compound, symmetry, case, functional, remark, result
N dangling bond (backed by two Si) with added H near the interface of nitrided SiO2 on Si(001), -, 2.0 Å from interface 2 on the amorphous SiO2 side, DFT-r2SCAN, one site in one model; a lower structure may be missing; the same calculation in HSE06 missed its lab check, "binding energy relative to an isolated H atom with the Fermi level at the Si valence band maximum (positive = bound) 4.62 eV; Eb vs. free H atom (EF at Si midgap, positive if bound) 4.24 eV; binding energy referenced to a single H atom in vacuum (n-type limit with EF at the Si CBM, positive for exothermic binding) 3.86 eV"
"Al-site P at the commensurate RuAl(110)/3C-SiC(111) heterointerface, Si-terminated on the SiC side", -, "solute at the most open of the Al sites, 1.64 nm² of interface per solute, matching 13:20 surface unit cells, rotated 16.1°, SiC at 0.8% and -1.3% strain", DFT-r2SCAN, "not checked against measurements; an idealized interface, with no sites tried inside the SiC; the host has moments that may be an artifact", "segregation energy E_seg (zero: solute substituting in bulk RuAl, negative: bound) 0.28 eV"
gas-phase reaction MoF6 + Si(NH2)4 → Mo(NH2)F5 + SiF(NH2)3, -, second reactant: a molecular model of an amino group; surface modeled: silicon nitride, ωB97M-V//ωB97X-D3(BJ), not checked against measurements, ΔH‡(298 K) relative to separated reactants on the singlet surface 13.5 kJ/mol
"amorphous mixed oxide of indium, gallium and zinc in the atomic proportions 3:2:1", -, "O atom (bonded to 3 In and 1 Zn at 2.02 to 2.30 Å), quenched sample no. 1, free of defects", HSE06 on r2SCAN geometries, "such values missed their lab check; a learned potential made the glass; the sign means little, as η is near 1", ¹⁷O QCC (C_Q) 2.21 MHz
gas-phase dissociative ionization e⁻ + Hf(SiH3)(OMe)3 → Hf(SiH3)(OMe)2 + OCH3⁺ (rearranged) + 2 e⁻, -, -, ωB97M-V//ωB97X-D3(BJ), not checked against measurements, thermodynamic energy threshold E_thr at 0 K 12.60 eV
amorphous SiO2 film surface with an areal OH density of 4.1/nm², -, "reaction O-[C8H11O2Si]* + Hf(NMe2)4 → O-Hf(NMe2)3* + [C8H11O2Si]NMe2 (Hf(NMe2)4 = tetrakis(dimethylamido)hafnium) at a full inhibitor layer of trimethoxy(phenyl)silane (bound by SiPh(OMe)3 + H* → SiC8H11O2* + CH4O; 2.1 per nm²), less one molecule per cell,, A = 1.45 nm² per cell", r2SCAN+rVV10, not checked against measurements; one patch of a glass that a learned potential made; the reference layer relaxed to a lower form; the slab has a lower form, "reaction energy from the separated reactants to the adsorbed products -0.42 eV; reaction energy to the fully separated products, referenced to the separated reactants -0.13 eV"
diamond-cubic Ge, Fd-3m, "Au on Ge's site, net spin 0 μB at charge +1 and 1 μB at charge 0", HISS, the spin is unsure, generalised configuration coordinate offset ΔQ between the +1 and 0 charge states 2.25 amu^½ Å; largest shift in atomic position between the relaxed +1 and 0 charge states 0.08 Å
clean Mo(110) surface, -, "O atom (in C8H10O2Ru; bonded to C, and to 2 Mo of the surface) of reacted tricarbonyl(2,3-dimethylbutadiene)ruthenium (split into C8H10O2Ru (on Mo) and CO (on Mo)), areal coverage of 0.89 per square nanometer", RPBE ΔSCF on r2SCAN+rVV10 geometries, "its lab check passed, but had no case like this; other products may be lower", "O 1s core-level binding energy (CLBE, Fermi-level reference, aligned to one measured peak) 531.25 eV"
Al(C2H5)I adsorbed on the Al-terminated Al3Ti(110) surface, -, -, optB88-vdW//rev-vdW-DF2, the same calculation in rev-vdW-DF2 missed its lab check, "E_form using solid Al and CH4, HI and H2 gases as references -1.13 eV"
the gas-phase reaction RhCp(CO)(py) → RhCp(CO) + pyridine, -, py: pyridine, ωB97M(2)//PBE0-D3(BJ), not checked against measurements; a ground state's spin is unsure, bond dissociation enthalpy (BDE) at 298 K 163.0 kJ/mol
"CH2CHCH2(ads) on (Co,Si)-terminated CoSi(100) with SiCl(ads) already present at 8.5 nm⁻²", -, in-plane cell area 1.17 nm², rev-vdW-DF2, the program warned about an electronic state; an adsorbed state may be short-lived; the search may have missed a lower arrangement of the layer, net charge of the adsorbed species by Bader analysis 0.17 e; work-function difference between the surface with and without the adsorbate -0.45 eV; harmonic ν_max of the adsorbate 3152 cm^-1
polar orthorhombic (Pca21) ZrO2 with Lu on 6.25% of the cation sites and Ta on 6.25% of the cation sites, -, "stress-free, one quasi-random Zr28Lu2Ta2O64 cell, uniform polarization reversal with oxygen crossing the cation planes, through Pbcm", DFT-r2SCAN, the same calculation in r2SCAN+rVV10 missed its lab check; real films switch at far lower fields, "Ec,int from the path's maximum slope, forward direction 15.0 MV/cm; intrinsic switching field from the maximum slope of the energy path, backward 15.0 MV/cm"
In-Zn-O in the amorphous phase (In:Zn at. ratio 5:1), -, "In atom (bonded to 6 O; 3.20 Å from the defect) at interstitial H (charge -1; as H on metal; nearest metals In at 2.0 Å, In at 2.0 Å, In at 2.7 Å, In at 3.1 Å and In at 3.2 Å)", DFT-r2SCAN, "such values missed their lab check, which had only other elements; a learned potential made the glass; usually not the lowest form at this charge; includes a lasting rearrangement of the glass", quadrupole coupling constant C_Q of ¹¹⁵In 238 MHz; asymmetry parameter η of the electric field gradient tensor 0.58
"isolated Au atom on pristine Pnma-NiSi(010) (b < a, c)", -, -, r2SCAN+rVV10, "this method missed its lab check on barriers; a lower route may have been missed; the thin slab distorts; the surface is metastable, as it has a lower form", "Ed (hopping, second easiest direction) 1.262 eV"
gaseous CrO2(OH), -, name: hydroxodioxochromium, ωB97M-V//ωB97X-D3(BJ), "not checked against measurements; unsure, as CCSD(T) disagrees; the double hybrid and the other functionals disagree", ionisation energy (vertical) 10.79 eV; adiabatic IE 10.44 eV
GaN, -, "gold replacing gallium (Au_{Ga}), spin state with total moment 1 μB for defect charge -1 and 0 μB for defect charge -2", HISS, such values missed their lab check, "Franck–Condon relaxation energy in charge state -1 after a vertical transition from charge state -2 0.61 eV; SHR in charge state -1, from the geometry of charge state -2 20; effective phonon frequency ħΩ for charge state -1 in the -1/-2 configuration coordinate diagram 25 meV; Franck–Condon relaxation energy in charge state -2 after a vertical transition from charge state -1 0.59 eV; SHR in charge state -2, from the geometry of charge state -1 20; effective phonon frequency ħΩ for charge state -2 in the -1/-2 configuration coordinate diagram 24 meV"
"O-O dimer formed by self-trapped holes (peroxide, defect charge +2) in a-In2O3", -, average over sites at the VBM, DFT-r2SCAN, "a learned potential made the glass; not checked against measurements, and a related check on crystals missed", E_CBM - E(2+/0) 0.88 eV; E(2+/0) - E_VBM 0.15 eV
amorphous In-Ga-Zn oxide (In:Ga:Zn = 1:2:1), -, "O atom (bonded to 2 In and 1 Ga at 1.83 to 2.27 Å), defect-free, quenched sample 3", r2SCAN with semicore states, such values missed their lab check; a learned potential made the glass, ¹⁷O QCC (C_Q) 4.00 MHz
C-type Y2O3, -, "silicon replacing yttrium (Si_{Y}), charge +1, C2 symmetry, local vibrational mode: the 4th highest of 4", DFT-r2SCAN, "its lab check passed, but had no case like this", harmonic vibrational frequency 723 cm^-1; harmonic vibrational frequency with silicon-30 substituted for the defect's silicon-28 atom 720 cm^-1
two-atom system of uncharged Be and Cs in free space, -, "lowest state found, classical two-body scattering using the repulsive portion of V(R), COM collision energy", scalar-relativistic ωB97M-V, not checked against measurements, cross section for momentum transfer at an energy of 100 eV 2.94 Å²; cross section for momentum transfer at an energy of 300 eV 1.50 Å²; cross section for momentum transfer at an energy of 1000 eV 0.646 Å²; cross section for momentum transfer at an energy of 3000 eV 0.261 Å²
the aqueous cleavage of the Si-O bond of Si(OSiH3)(OH)2-OSiH3 (a cluster model of SiO2) by H3PO4, -, "3 further explicit waters, etchant at 1 mol/L, associative path", ωB97M-V/SMD//B3LYP-D4, "this method missed its lab check; in ωB97M-V/SMD it lies below a neighboring minimum, so is no barrier from that side", "ΔG_TS1 referenced to the separate reactants (Si–O bond making and H transfer, T = 25 °C) 53.5 kJ/mol; relative Gibbs energy of TS3 (Si-O scission, 25 °C, separated reactants = 0) 55.0 kJ/mol"
Cl substituting for Si at the (103)[010] symmetric tilt grain boundary in C11b MoSi2, -, one solute atom per 0.99 nm², DFT-r2SCAN, not checked against measurements, "change in ideal work of separation per segregant atom, Rice-Wang thermodynamic model, segregant at its most favourable site on either fracture surface (negative if embrittling) -4.29 eV; solute-induced change in work of separation, with the solute at its most stable site on either fracture surface -0.69 J m-2; surface binding energy of the solute with respect to a substitutional site in bulk MoSi2, most stable site on either fracture surface, negative for binding -5.71 eV"
BaRh2Ge2, "I4/mmm, no. 139", r2SCAN lattice parameters and atomic positions, DFT-r2SCAN, -, "resistivity–mean free path product for transport along a, constant-λ approximation 36.4 ×10⁻¹⁶ Ω m²; resistivity–mean free path product for transport along c, constant-λ approximation 24.2 ×10⁻¹⁶ Ω m²; ρλ (constant λ, from direction-averaged σ) 31.2 ×10⁻¹⁶ Ω m²"
amorphous In-Ga oxide (In:Ga = 1:1), -, "Ga atom (bonded to 4 O; 3.72 Å from the defect) at an O vacancy (charge 0; the missing O was bonded to 3 In; nearest metals In at 1.8 Å, In at 2.0 Å, In at 2.0 Å, Ga at 3.2 Å and In at 3.6 Å)", HSE06 on r2SCAN geometries, such values missed their lab check; a learned potential made the glass, ⁷¹Ga NMR quadrupolar coupling parameter C_Q 19.3 MHz
gaseous SnCp2, -, name: bis(cyclopentadienyl)tin, ωB97M-V without VV10//ωB97X-D3(BJ), -, molecular dipole moment 0.36 D
InP, -, "diffusion of indium-site tin via indium vacancies, path: the lowest for long-range travel, charge -2", DFT-HSE06, -, activation energy for migration 2.06 eV
"amorphous mixed oxide of indium, gallium and zinc in the atomic proportions 2:1:1", -, "O atom (bonded to 2 In and 1 Ga at 1.85 to 2.09 Å), quenched sample no. 6, free of defects", r2SCAN with semicore states, such values missed their lab check; a learned potential made the glass, ¹⁷O QCC (C_Q) 4.57 MHz
the gas-phase dissociative ionization e⁻ + IrCp(py) → IrCp + pyridine⁺ + 2 e⁻, -, py: pyridine, r2SCAN-D4//ωB97X-D3(BJ), not checked against measurements, thermodynamic energy threshold E_thr at 0 K 12.35 eV
H-covered Si(110), -, "reaction GeH4(g) + H* → GeH3* + H2(g) (exchange with a surface group; the molecule's Ge atom gives one of its own H atoms to the leaving group, and takes the surface's) at a surface Si atom, A = 1.25 nm² per surface cell", ωB97M-V//r2SCAN+rVV10, not checked against measurements, "pre-reaction adsorption energy, negative when bound -0.19 eV; reaction energy with both reactants and products at infinite separation -0.18 eV; reaction energy to the adsorbed product state, referenced to the separated reactants, before desorption -0.23 eV; desorption energy E_des (gaseous product) 0.05 eV"
clean TiN(100) surface, -, "tetrakis(dimethylamido)hafnium adsorbed on a full inhibitor layer of trimethoxy(propyl)silane (bound by Si(nPr)(OMe)3 → SiC5H13O2* + CH3O*; 1.7 per nm²), A = 1.78 nm² per cell", r2SCAN+rVV10, not checked against measurements; its electronic state is in doubt, "molecular adsorption energy, E(surface + molecule) − E(surface) − E(molecule) -0.71 eV"
CCHC adsorbed on the Al-terminated Al3Ta(110) surface, -, -, RPBE//rev-vdW-DF2, the same calculation in rev-vdW-DF2 missed its lab check, formation energy referenced to gas-phase CH4 and H2 5.32 eV
amorphous InGaZnO4 of low density (5.24 g/cm³), -, "In atom (bonded to 5 O; 3.99 Å from the defect) at an O vacancy (charge +2; the missing O was bonded to 2 Ga and 1 Zn; nearest metals Zn at 2.3 Å, Ga at 2.5 Å, Ga at 2.7 Å, In at 3.3 Å and Ga at 3.8 Å)", DFT-r2SCAN, "such values missed their lab check, which had only other elements; a learned potential made the glass; includes a lasting rearrangement of the glass; the sign means little, as η is near 1", quadrupole coupling constant C_Q of ¹¹⁵In -265 MHz; asymmetry parameter η of the electric field gradient tensor 0.99